GGA-PBEsol predicts that perovskite BaZrO3 with 1 Na for Ba and 1 F for O in 8 formula units (lowest arrangement found, stress-free, space group Amm2, pseudocubic axes a ≤ b ≤ c) (remark: not checked against measurements; the cell is polar, so this may be a frozen ferroelectric's response; its symmetry isn't settled; includes local shifts around the defects) has a formal-charge ionic polarization of 1.3 μC/cm².

LDA gives La/Sc co-doped BaTiO3 perovskite (2 La replacing Ba and 2 Sc replacing Ti per 8 f.u.) (a single stress-free quasirandom cell with Cm symmetry, pseudocubic lattice constants a ≤ b ≤ c) (remark: not checked against measurements; the cell is polar, so this may be a frozen ferroelectric's response; includes local shifts around the defects) a formal-charge ionic polarization of 19.4 μC/cm².

GGA-PBEsol gives a perovskite SrHfO3 supercell of 8 formula units with 2 Sr replaced by Bi and another 1 Sr removed (lowest-energy configuration found, zero stress, space group Pm, pseudocubic axes with a ≤ b ≤ c) (remark: not checked against measurements; the cell is polar, so this may be a frozen ferroelectric's response; includes local shifts around the defects) a formal-charge ionic polarization of 9.0 μC/cm².

LDA gives rock-salt BaO with 1 Ca for Ba in 16 formula units (stress-free, space group R3m, pseudocubic axes a ≤ b ≤ c) (remark: not checked against measurements; the cell is polar, so this may be a frozen ferroelectric's response; includes local shifts around the defects) a formal-charge ionic polarization of 7.0 μC/cm².

r2SCAN+rVV10 predicts that perovskite-type KNbO3 (biaxially strained (111) film, ε = -2%, space group R3m, pseudo-cubic frame with a ≤ b ≤ c) (remark: not checked against measurements; the cell is polar, so this may be a frozen ferroelectric's response) has a formal-charge ionic polarization of 23.7 μC/cm².

LDA predicts that rutile TiO2 with 2 La for Ti and 1 O vacancy in 8 formula units (lowest arrangement found, (110) film clamped to the lattice of SnO2, space group P1, the ideal rutile cell's axes a ≤ b) (remark: not checked against measurements; the rutile cell is probably only metastable; the rutile cell is partly reconstructed; functionals disagree on how polar it is; for one orientation of the dopants; the film keeps a shear from its dopants' order; undoped rutile TiO2 comes out much too soft; includes local shifts around the defects) has a formal-charge ionic polarization of 11.6 μC/cm².

GGA-PBEsol predicts that Na/Nb co-doped BaTiO3 perovskite (4 Na replacing Ba and 4 Nb replacing Ti per 8 f.u.) (Cc structure, single quasi-random supercell, no applied stress, pseudo-cubic axes a, b, c from shortest to longest) (remark: not checked against measurements; the cell is polar, so this may be a frozen ferroelectric's response; includes local shifts around the defects) has a formal-charge ionic polarization of 23.3 μC/cm².

GGA-PBEsol gives TiO2 in the rutile structure with Ti partially replaced by In and P (1 and 1, respectively, in 16 formula units) (stress-free Cm structure, most stable atomic arrangement found, ideal rutile cell setting (a ≤ b)) (remark: not checked against measurements; the cell is polar, so this may be a frozen ferroelectric's response; undoped rutile TiO2 comes out much too soft; includes local shifts around the defects) a formal-charge ionic polarization of 15.4 μC/cm².